(100) CaInMg surface (space group P4/nmm), 17.8 Å film; DFT (PBEsol) (remark: doubtful); density of states within about 0.2 eV of the Fermi level 0.531 states/eV per atom